Computed values

## Hg2 S1 Se3 Zn2 in P3m1, No. 156
PET-MAD-S 1.6 (machine-learned potential) results
compression modulus: 55 GPa

## Al5 Cu4 Ir1 in C2/m, No. 12
MACE-MPA-0 (machine-learned potential) results
compression modulus: 132 GPa

## ScHf2VC4 in P2/m
PET-OMAD-S (machine-learned potential) results
compression modulus: 231 GPa

## As1 Mo1 in Cmcm, No. 63, using the NbAs cell parameters
r2SCAN results
compression modulus: 124 GPa

## Nb2 Rh2 Sb1 Tl1 in I4̄2d, No. 122
r2SCAN results
compression modulus: 166 GPa

## Fe5Ni7 in Cmmm
MACE-MPA-0 (machine-learned potential) results
compression modulus: 176 GPa

## Au2 Gd1 Pb1 in Fm3̄m, No. 225
PBEsol results
compression modulus: 92 GPa

## Ru7Pt in Fmm2
PET-MAD-S 1.6 (machine-learned potential) results
compression modulus: 268 GPa

## Ga1 In1 Li2 S1 Se3 in P1, No. 1
PET-OMat-S (machine-learned potential) results
compression modulus: 35 GPa

## Hf3Ga2 in P4/mbm
SevenNet-l3i5 (machine-learned potential) results
compression modulus: 128 GPa

## TiSHCl in R3m
rVV10 results
compression modulus: 49 GPa

## Nb2TaAu2 in I4/mmm, on the lattice of Nb2VAu2
r2SCAN results
compression modulus: 241 GPa

## Al7 Co5 in Amm2, No. 38
EAM (force field) results
compression modulus: 90 GPa

## Sr4PBr5 in C2/m
PET-MAD-S 1.6 (machine-learned potential) results
compression modulus: 19 GPa

## Lu3 Ni2 Pd1 in P4/mmm, No. 123
PBEsol results
compression modulus: 108 GPa

## Au2 La1 Li2 in I4/mmm, No. 139
HSE06 results
compression modulus: 49 GPa

## Fe1 Ga1 Rh1 Zr1 in F4̄3m, No. 216
r2SCAN results
compression modulus: 194 GPa

## As1 Mg1 Ni1 in F4̄3m, No. 216
PBEsol results
compression modulus: 102 GPa

## As3 B6 P1 Sb2 in P3m1, No. 156
GAM results
compression modulus: 124 GPa

## Pd3 Zn1 in P6₃/mmc, No. 194, using the MnPd₃ cell parameters
PBEsol results
compression modulus: 172 GPa

## Au8 Nb1 W1 in P4/m, No. 83
MACE-MPA-0 (machine-learned potential) results
compression modulus: 162 GPa

## Cl1 Cs2 I3 Sr1 in Immm, No. 71
PET-OMat-S (machine-learned potential) results
compression modulus: 11 GPa

## C5 Ge7 Sn4 in Pm, No. 6
PET-OMat-S (machine-learned potential) results
compression modulus: 48 GPa

## Ca2CoPO6 in Fm-3m
MACE-MPA-0 (machine-learned potential) results
compression modulus: 147 GPa